DFT results

crystal; system; method; remark; IR band intensity per simulation cell (sum over both field directions parallel to the surface) [km/mol]
α-cristobalite SiO2(101) with 4.9 single silanols per nm²; "band of the rock of CH3 bonded to Si (the 3rd highest in wavenumber of 3 such; one mode per cell) at the reacting site before the step O-SiMe3* + [AlMe2(OiPr)]2 → O-Al2Me3(OiPr)2* + SiMe4 (earlier: SiMe3(NMe2) binds at O-H and loses NMe2 as HNMe2), 1.6 nm² cell"; DFT-PBEsol; "not checked against measurements; less sure, as it couples to atoms that were held; rough, from few k-points"; 9.1